amorphous SiO2 with 4.1 OH per nm², tricarbonyl(trimethylenemethane)ruthenium adsorbed on a full inhibitor layer of trimethoxy(phenyl)silane (bound by SiPh(OMe)3 + H* → SiC8H11O2* + CH4O; 2.1 per nm²), less one molecule per cell,, 1.45 nm² cell / r²SCAN+rVV10 (remark: one patch of a glass that a learned potential made; the reference layer relaxed to a lower form; the slab has a lower form) / d_min(H_molecule–O_surface) 2.55 Å / precursor Ru height relative to the top of the undisturbed layer (highest heavy atom) -1.7 Å / net Bader charge of the adsorbed molecule -0.02 e